Simulation summary

## P4N6O (Pnnm)
r2SCAN+D4 results
remark: doubtful
directionally averaged hole effective mass (harmonic mean): 2.257 m₀

## zinc blende GaN (F-43m, #216), -0.8% uniaxial deformation along [110]
r2SCAN meta-GGA results
directionally averaged hole effective mass (harmonic mean): 0.428 m₀
E_strain: 0.725 meV atom⁻¹
uniaxial stress (+ tensile, − compressive): -2.382 GPa
measured: unstrained GaN (P63mc): hole mass 0.6 m_e (density-of-states)